Simulation summary

compound	symmetry	functional	⟨d_NN⟩ (Ga site, 6-fold coordination) [Å]
gallium tantalate	C2/m, monoclinic	r2SCAN	1.991
Sc2GaN3	C2/m, monoclinic	PBEsol	2.172